Simulation summary

ωB97M-V//ωB97X-D3(BJ) run on gas-phase dissociative ionization e⁻ + BMeEt → BMe⁺ + C2H5 + 2 e⁻ (remark: not checked against measurements) finished: thermodynamic energy threshold E_thr at 0 K = 11.75 eV
PBE0-D3(BJ)//ωB97X-D3(BJ) run on the gas-phase dissociative electron attachment e⁻ + CF3CF=CHF → CHFCFCF2 + F⁻, parent molecule: (Z)-1,2,3,3,3-pentafluoropropene (remark: not checked against measurements) finished: thermodynamic energy threshold E_thr at 0 K = 1.58 eV